DFT results

1. MgZr$_{3}$Pd$_{12}$ in P4/mmm, tetragonal, $\mathrm{V_{Zr}}^{×}$ (site 1 of 2), 32-atom cell, from the pure elements: MACE-MPA-0 (machine-learned potential) ΔE$_{f}$ 3.91 eV
2. AsSeCl in C2/m, monoclinic, $\mathrm{Cl_{Se}}^{×}$, 36-atom cell, from the pure elements: rVV10 ΔE$_{f}$ 0.11 eV
3. MgYScAl in F-43m, cubic, $\mathrm{Al_{Y}}^{×}$, 32-atom cell, from the pure elements: r2SCAN-L (remark: doubtful: it includes the strain energy of another functional's geometry) ΔE$_{f}$ 1.08 eV
4. Ca$_{3}$Ni$_{4}$Sn$_{4}$ in I-43m, cubic, $\mathrm{Ca_{Sn}}^{×}$, 33-atom cell, from the pure elements: hybrid DFT (HSE06) (remark: doubtful: it includes the strain energy of another functional's geometry) ΔE$_{f}$ 1.41 eV
5. Zr$_{2}$Ta$_{2}$WC$_{5}$ in Cm, monoclinic, $\mathrm{V_{C}}^{×}$ (site 3 of 5), 30-atom cell, from the pure elements: vdW-DF2 (remark: doubtful: it includes the strain energy of another functional's geometry) ΔE$_{f}$ 0.97 eV
6. Y$_{2}$Rh$_{3}$GaGe$_{4}$ in P-4m2, tetragonal, $\mathrm{Ga_{Rh}}^{×}$ (4-fold site), 30-atom cell, from the pure elements: DFT (r2SCAN) ΔE$_{f}$ 0.99 eV
7. TaPt$_{4}$ in C2/m, monoclinic, $\mathrm{V_{Ta}}^{×}$, 30-atom cell, Pt-rich: DFT (r2SCAN) ΔE$_{f}$ 1.50 eV
8. BaPtCu in P-6m2, hexagonal, $\mathrm{V_{Cu}}^{×}$, 24-atom cell, from the pure elements: DFT (r2SCAN) ΔE$_{f}$ 0.44 eV
9. TiZnGa in P-6m2, hexagonal, $\mathrm{Ga_{Zn}}^{×}$, 36-atom cell, from the pure elements: MACE-MPA-0 (machine-learned potential) ΔE$_{f}$ -0.17 eV
10. Pb$_{4}$Sn$_{3}$S$_{7}$ in Cm, monoclinic, $\mathrm{V_{Pb}}^{×}$ (site 3 of 4), 42-atom cell, from the pure elements: revTPSS (remark: doubtful: it includes the strain energy of another functional's geometry) ΔE$_{f}$ 1.70 eV
11. PtCu$_{5}$Zn$_{6}$ in Immm, orthorhombic, $\mathrm{V_{Cu}}^{×}$ (site 3 of 3), 36-atom cell, from the pure elements: DFT-PBEsol ΔE$_{f}$ 0.68 eV
12. CuMn5S8 in F-43m, neutral S vacancy (next to 1 Cu and 3 Mn), 28-atom cell, from the pure elements: PET-OMat-S (machine-learned potential) ΔE$_{f}$ 2.07 eV
13. La$_{2}$AgAu$_{3}$Sn$_{4}$ in P-4m2, tetragonal, $\mathrm{Au_{La}}^{×}$, 30-atom cell, from the pure elements: DFT (r2SCAN) ΔE$_{f}$ 3.97 eV
14. Ba$_{2}$CoAgN in P4/mmm, tetragonal, $\mathrm{V_{Ag}}^{×}$, 30-atom cell, from the pure elements: DFT-PBEsol ΔE$_{f}$ 0.27 eV
15. Ti$_{5}$Al$_{2}$C$_{2}$N in R-3m, rhombohedral, $\mathrm{V_{Al}}^{×}$, 40-atom cell, from the pure elements: DFT-PBEsol ΔE$_{f}$ 3.14 eV
16. In$_{3}$GaS$_{4}$ in Pm, monoclinic, $\mathrm{V_{S}}^{×}$ (site 4 of 4), 32-atom cell, from the pure elements: hybrid DFT (HSE06) (remark: doubtful: it includes the strain energy of another functional's geometry) ΔE$_{f}$ 2.43 eV
17. MgSn$_{2}$O$_{3}$ in Pmmn, orthorhombic, $\mathrm{Mg_{i}}^{×}$, 24-atom cell, from the pure elements: r2SCAN+D3(BJ) ΔE$_{f}$ -0.47 eV
18. magnesium carbonate in P321, trigonal, $\mathrm{C_{i}}^{×}$, 45-atom cell, from the pure elements: rSCAN (remark: doubtful: it includes the strain energy of another functional's geometry) ΔE$_{f}$ 5.16 eV
19. Cd$_{5}$Zn$_{2}$Te$_{7}$ in R3m, rhombohedral, $\mathrm{Te_{i}}^{×}$, 42-atom cell, from the pure elements: hybrid DFT (HSE06) (remark: doubtful: it includes the strain energy of another functional's geometry) ΔE$_{f}$ 1.71 eV
20. HfZr$_{2}$S$_{4}$Se$_{2}$ in P-3m1, trigonal, $\mathrm{S_{Se}}^{×}$, 36-atom cell, from the pure elements: DFT (r2SCAN) (remark: doubtful: it includes the strain energy of another functional's geometry) ΔE$_{f}$ -0.40 eV
21. Ba$_{3}$In$_{3}$Ga$_{2}$ in P6$_{3}$/mmc, hexagonal, $\mathrm{V_{Ba}}^{×}$ (14-fold site), 32-atom cell, from the pure elements: PET-OMat-S (machine-learned potential) ΔE$_{f}$ 1.89 eV
22. CoPtGe$_{2}$ in P2$_{1}$/m, monoclinic, $\mathrm{V_{Ge}}^{×}$ (6-fold site), 32-atom cell, from the pure elements: PET-OMat-S (machine-learned potential) ΔE$_{f}$ 2.44 eV
23. AgSn$_{2}$InTe$_{4}$ in P2/m, monoclinic, $\mathrm{Sn_{Te}}^{×}$ (next to 1 Ag, 2 In and 3 Sn), 32-atom cell, from the pure elements: rev-vdW-DF2 (remark: doubtful: it includes the strain energy of another functional's geometry) ΔE$_{f}$ 0.96 eV
24. Mg3Y3CuZnGa in P3, neutral Ga interstitial, 27-atom cell, from the pure elements: hybrid DFT (HSE06) (remark: doubtful: it includes the strain energy of another functional's geometry) ΔE$_{f}$ 0.41 eV